First-principles data

Compound	System	Functional	Remark	Result
α-cristobalite SiO2(101) with 4.9 F per nm²	surface Si atom (bonded to F and 2 O, and to O of the adsorbate; 1.5 Å below the adsorbate-free surface's top heavy atom) beside adsorbed atomic O, coverage 0.61 per nm²	r2SCAN on r2SCAN+rVV10 geometries	a bond of the surface opens	Bader charge of Si (ground state) 3.23 e; Bader charge of Si (with the core hole, counting its charge) 3.51 e
p(2×2) asymmetric-dimer reconstruction of clean Si(100)	surface Si atom (bonded to 3 Si, and to S of the adsorbate; 0.5 Å below the adsorbate-free surface's top heavy atom) beside intact adsorbed BuSH, coverage 0.85 per nm²	r2SCAN on r2SCAN+rVV10 geometries	-	Bader charge of Si (ground state) 0.02 e; Bader charge of Si (with the core hole, counting its charge) -0.78 e
bare (010) surface of NiSi (space group Pnma, b < a and b < c)	surface Si atom (bonded to 4 Ni and Si, and to S of the adsorbate; 0.1 Å above the adsorbate-free surface's top heavy atom) beside reacted H2S (split into SH (on Si) and H (on Si)), coverage 0.89 per nm²	r2SCAN on r2SCAN+rVV10 geometries	the thin slab distorts; the surface is metastable, as it has a lower form; other products may be lower	Bader charge of Si (ground state) 0.84 e; Bader charge of Si (with the core hole, counting its charge) -0.08 e
beta-Si3N4	Re_Si defect, charge -1, atom: Si with 4 N at 1.66 to 1.76 Å, 3.0 Å from the defect	r²SCAN	-	Bader charge of Si (ground state) 3.09 e; change in the Bader charge of Si (from the perfect crystal) 0.01 e